First-principles data

We ran HSE06+D3 on the neutral magnesium self-interstitial in monoclinic ordered Mg₁.₅Cd₀.₅SnO₃ in No. 6 (24-atom supercell) and found that its largest host-atom relaxation distance is 1.149 Å.
When a neutral Si-on-Ge antisite (site 2 of 6) in Ge11Si in P1 (36-atom cell, Ge-rich) is calculated with PET-OMat-S (machine-learned potential), the defect formation energy is 0.00 eV.
We ran HSE12s on substitutional bismuth on the ruthenium site in Ruddlesden–Popper Sr₃Ru₂O₇ in No. 68 (1/8 substitution) (remark: doubtful: the k-mesh, or the interpolation on it, may be too coarse) and found that its total spin moment per cell is 14 μB.
We ran HSE06 on rhombohedral Sc₄RhAu₂Ag in No. 166 and found that its mean density of states in a window of roughly ±0.2 eV centred on EF is 0.507 states/eV per atom.
When substitutional oxygen on the fluorine site (site 1 of 3) in monoclinic CuZnF₅ in No. 15 (1/20 substitution) is calculated with B3LYP (remark: not the ground state; doubtful: the result may have an error that comes from the set-up or the analysis), the calculated largest eigenvalue gap in the neighborhood of the Fermi level is 2.278 eV.
When substitutional sulfur on the bromine site in monoclinic H₆AlO₄Br in No. 15 (1/4 substitution) is calculated with GGA-PBEsol, the calculated largest eigenvalue gap in the neighborhood of the Fermi level is 3.646 eV and the calculated electronic gap between occupied and empty levels is 0.508 eV.
When a neutral Mg-on-Pd antisite (8-fold site) in Mg2Pd4In3 in P-3m1 (36-atom cell) is calculated with HSE06, the mean density of states in a window of roughly ±0.4 eV centred on EF is 0.274 states/eV per atom.
When monoclinic ordered MgBr₀.₅I₁.₅ in No. 6 is calculated with rVV10, the conduction-band effective mass is 0.25 mₑ.
When the (010) monoclinic ordered AlP₀.₄As₀.₄Sb₀.₂ surface in No. 8 (film thickness 8.0 Å) is calculated with r²SCAN, the surface energy is 0.81 J m⁻².
We ran optB88-vdW on a 2D sheet of monoclinic PdN₂O₆ in No. 14 (2 ML) and found that its E_vac − E_VBM is 7.14 eV.
When Y6P5As in C2/m is calculated with r²SCAN, the volume per atom is 23.2 Å^3/atom.
When monoclinic AuAg₅Zn₆ in No. 12 is calculated with PET-MAD-S 1.6 (machine-learned potential) (remark: doubtful), the formation energy is -0.08 eV atom⁻¹.
We ran PET-OMAD-S (machine-learned potential) on monoclinic SnGe₄C in No. 8 and found that its formation energy is 0.36 eV atom⁻¹.
When the (010) orthorhombic Ti₃Ru₃Ni₂Al₂ surface in No. 38 (film thickness 8.3 Å) is calculated with WC, the mean density of states in a window of roughly ±0.2 eV centred on EF is 0.714 states/eV per atom.
When the (100) tetragonal Nb₂Co₂In surface in No. 127 (film thickness 3.5 Å) is calculated with vdW-DF, the mean density of states in a window of roughly ±0.2 eV centred on EF is 1.783 states/eV per atom, the spin polarization P close to the Fermi level is 1.36 % and the max. atomic spin moment ms is 1.208 μB.
When Mo substituting for Co in C15 TiCo2 in Fd-3m (1 in 16) is calculated with LDA, the mean density of states in a window of roughly ±0.4 eV centred on EF is 1.394 states/eV per atom.
We ran HSE06 on hexagonal Mg₆PtGa₂ in No. 189 and found that its calculated band-gap energy is 0.00 eV.
When a (110) film of ThAu2In (about 12 Å thick, with Hg for the outermost Au) is calculated with BEEF-vdW (remark: doubtful), the mean density of states in a window of roughly ±0.2 eV centred on EF is 0.576 states/eV per atom.
When neutral antisite selenium on the tellurium sublattice (site 6 of 6) in monoclinic Sn₃Ge₄SeTe₆ in No. 8 (42-atom supercell, elemental reference states) is calculated with PET-OMAD-S (machine-learned potential) (remark: doubtful), the defect formation energy is -0.21 eV.
We ran GGA-PBEsol on a neutral V vacancy (site 2 of 3) in KV5S8 in C2/m (28-atom cell, from the pure elements) and found that its defect formation energy is 2.74 eV.
When the (112̄0) hexagonal SrHOBr surface in No. 186 (film thickness 8.3 Å) is calculated with HISS, the electron affinity (EA) is 1.47 eV.
We ran r²SCAN on NiSeS in P213 and found that its mean density of states in a window of roughly ±0.4 eV centred on EF is 0.694 states/eV per atom.
When a neutral tantalum vacancy in rhombohedral KLi₆TaO₆ in No. 166 (56-atom supercell) is calculated with GGA-PBEsol, the total spin moment per cell is 5 μB and the max. atomic spin moment ms is 0.602 μB.
Measurements on undoped LuVO4 (I41/amd) find a band gap of 3.8 eV (single crystal). When substitutional iron on the vanadium site in monoclinic LuVO₄ in No. 15 (1/4 substitution) is calculated with HSE06, the calculated largest eigenvalue gap in the neighborhood of the Fermi level is 2.185 eV, the calculated electronic gap between occupied and empty levels is 2.185 eV, the total spin moment per cell is 3 μB and the max. atomic spin moment ms is 2.416 μB.